Simulation summary

When Pt3In3Sn2 (Pmm2) (+1% biaxial strain in the (100) plane) is calculated with GGA-PBE (remark: doubtful: the k-mesh, or the interpolation on it, may be too coarse), the E_strain is 1.104 meV per atom and the direction-averaged in-plane stress σip (positive for tension) is 1.054 GPa.
When Pb2TiSnO6 (Fm-3m) (+1% [110] uniaxial strain) is calculated with BLYP, the E_strain is 0.369 meV per atom and the uniaxial stress σ (positive in tension) is 1.026 GPa.